Computed values

Calculations on GaAlCr5Mo [Pmm2, orthorhombic] (-1.2% equibiaxial strain in (001)) with DFT (r2SCAN) yield a computed band gap of 0.00 eV.
Calculations on IrMoNb2 [Fm-3m, cubic] with hybrid DFT (HSE06) yield a computed band gap of 0.00 eV.
Calculations on Al3GaN3Sb [Cm, monoclinic] with HISS yield a computed band gap of 0.00 eV.
Calculations on TiTa2C [Cmmm] with SCAN yield a computed band gap of 0.00 eV.
With HSE06+D3(BJ), we obtain for Ge2S2TeSe [Pmc21, orthorhombic] a computed band gap of 0.00 eV.
Calculations on LiBaSeF [P4/nmm, tetragonal] with DD-PBE0 yield a computed band gap of 4.76 eV.
Calculations on SrNbF6 [Fm-3m] (-3.6% uniaxial strain along [110]) with DFT-PBEsol yield a computed band gap of 0.00 eV.
Calculations on V3Pt5 [P4/mmm] with PBEsol+SOC yield a computed band gap of 0.00 eV.
With hybrid DFT (HSE06), we obtain for SiGe4C3 [I-42m, tetragonal] (+4.5% equibiaxial strain in (100)) a computed band gap of 0.84 eV.
Calculations on A15 Nb3Si [Pm-3n] (+0.8% uniaxial strain along [001]) with DFT-PBEsol yield a computed band gap of 0.00 eV. Measurements on unstrained Nb3Si (A15, Pm-3n) find a band gap of 0 eV (a metal, no gap).
With r2SCAN+rVV10, we obtain for CuMnLi14O9 [P3, trigonal] (+3% equibiaxial strain in (0001)) a computed band gap of 0.00 eV.
Calculations on cubic GaFeMn2 with PBEsol+SOC (remark: doubtful) yield a computed band gap of 0.00 eV.
With hybrid DFT (HSE06), we obtain for GaHg2AgTe4 [I-42m, tetragonal] (-2.25% equibiaxial strain in (001)) a computed band gap of 0.53 eV.
With DFT-PBEsol, we obtain for β-zinc tetraborate a computed band gap of 5.54 eV.
With hybrid DFT (HSE06), we obtain for Cu2PtMn [P4/mmm, tetragonal] (pressurized to 2.5 GPa) a computed band gap of 0.00 eV.
Calculations on SnAl5Pd3Ru3 [Cmm2, orthorhombic] (in the Ru3Pd3Al5Ga lattice) with DFT-PBEsol yield a computed band gap of 0.00 eV.
Calculations on PdIr5 [P4/mmm, tetragonal] (in the Pt5Pd lattice) with hybrid DFT (HSE06) yield a computed band gap of 0.00 eV.
With DFT (LDA), we obtain for Au3AgSn4 [R3] a computed band gap of 0.00 eV.
With hybrid DFT (HSE06), we obtain for Na3Mn2BiO6 [C2/m] (at 10 GPa) a computed band gap of 2.33 eV.
Calculations on Sb2NaTe4 [P3m1, trigonal] with hybrid DFT (HSE06) yield a computed band gap of 0.00 eV.
With DFT-PBEsol, we obtain for SrHOCl [P3m1] a computed band gap of 4.71 eV.
With DFT (r2SCAN), we obtain for 1T-palladium diselenide [P-3m1, trigonal] (uniaxially strained by +1% along [1-100]) a computed band gap of 0.00 eV. Measurements on PdSe2 (orthorhombic, Pbca) find a band gap of 0.4 eV (polycrystal, thermal gap, p-type).
With HSE12, we obtain for GaMn2Nb [Fm-3m, cubic] (spin-polarized, FM) a computed band gap of 0.00 eV.
Calculations on InAg2CuBa [I4mm, tetragonal] (uniaxially strained by -1.5% along [001]) with DFT-PBEsol yield a computed band gap of 0.00 eV.
Calculations on C8H28F6N2O4V2 [P-1, triclinic] (pressurized to 0.5 GPa) with DD-r2SCANH yield a computed band gap of 8.29 eV.
Calculations on ZnAg4Sc5 [P4/mmm, tetragonal] (under uniaxial strain of -4.5% in the [110] direction, other dimensions fixed) with hybrid DFT (HSE06) yield a computed band gap of 0.00 eV.
With DFT-PBEsol, we obtain for AlZnHf2 [Pmmm, orthorhombic] a computed band gap of 0.00 eV.
With vdW-DF, we obtain for Cu2SrO3 [Cmmm, orthorhombic] a computed band gap of 0.00 eV.
Calculations on C18H12F4 [P-1, triclinic] (uniaxially strained by +2% along [010]) with rVV10 yield a computed band gap of 1.36 eV.
With hybrid DFT (HSE06), we obtain for GaScY2N4 [Pmm2, orthorhombic] (in the Y2ScInN4 lattice) a computed band gap of 1.68 eV.
With HSEsol, we obtain for CaZrSiGeO7 [P1] (-2.4% biaxial strain in the (001) plane, other dimensions held) a computed band gap of 6.50 eV.
Calculations on Tl2PtF6 [P-3m1, trigonal] (under uniaxial strain of +3% in the [1-100] direction, other dimensions fixed) with BLYP yield a computed band gap of 2.29 eV.